DFT results

La₃GaSi (lanthanum gallium silicide) (P2₁/m) by GGA-PBEsol => lattice constant a 6.875 Å, lattice constant b 4.857 Å, lattice constant c 7.800 Å, density 6.560 g/cm³, mean distance to the nearest neighbour 2.917 Å, β of the conventional cell 90.01 °
LiSrCuF₆ (lithium strontium copper fluoride) (P312), O_F, 1 in every 18 substituted by HSE => lattice constant a 5.169 Å, lattice constant c 5.218 Å, mean distance from the doped site to its 2 nearest neighbours 2.016 Å, change in volume per atom 0.857 %
Sr₂Ta₂O₇ (strontium pyrotantalate) (C2/m), Cl_O (3-fold site), 1 in every 21 substituted by HSE => lattice constant a 6.746 Å, lattice constant b 10.56 Å, lattice constant c 5.653 Å, mean distance from the doped site to its nearest neighbour 2.623 Å, change in volume per atom 0.354 %
spinel zinc gallium oxide, Se_Zn, 25% Se-doped by HSE => lattice constant a 8.434 Å, mean distance from the doped site to its 4 nearest neighbours 2.181 Å, change in volume per atom 3.554 %
La5Pd2Ga (Fmmm) by r²SCAN => lattice constant a 11.54 Å, lattice constant b 11.54 Å, lattice constant c 13.67 Å
ordered Ga₀.₂Al₀.₈N (I4/m), Hg_Ga, 1 in every 4 substituted by r²SCAN => lattice constant a 6.533 Å, lattice constant c 4.091 Å, mean distance from the doped site to its 6 nearest neighbours 2.220 Å, change in volume per atom 3.062 %
Ir2PdZn4 (I4/mmm), Ag substituting for Pd, 1 in 4 by r²SCAN => lattice constant a 6.000 Å, lattice constant c 5.878 Å, mean distance from the doped site to its 8 nearest neighbours 2.623 Å, change in volume per atom 0.722 %
MoSi2-type Ti2Pd (I4/mmm), Nb substituting for Ti, 1 in 18 by r²SCAN => lattice constant a 3.106 Å, lattice constant c 9.965 Å, mean distance from the doped site to its 14 nearest neighbours 2.951 Å, change in volume per atom 0.576 %
MgHg₂ZnS₄ (magnesium mercury zinc sulfide) (R3m), Au_Zn, 1 in every 4 substituted by r²SCAN => lattice constant a 4.058 Å, lattice constant c 39.75 Å, mean distance from the doped site to its 4 nearest neighbours 2.496 Å, change in volume per atom 0.662 %
Ru8Ge (C2/m) by r²SCAN => lattice constant a 8.920 Å, lattice constant b 8.070 Å, lattice constant c 3.802 Å, density 11.82 g/cm³, mean distance to the nearest neighbour 2.600 Å, mean distance from Ge to its 12 nearest neighbours 2.743 Å
WC-type molybdenum mononitride (P-6m2) by r²SCAN => lattice constant a 2.862 Å, lattice constant c 2.841 Å [experimental value: a = 2.87, c = 2.81 Å (Bh)]
K2NiF4-type calcium orthosilicate (I4/mmm), Pd_Ca, 25% Pd-doped by HSE => lattice constant a 3.638 Å, lattice constant c 11.48 Å, mean distance from the doped site to its 9 nearest neighbours 2.530 Å, change in volume per atom 2.173 %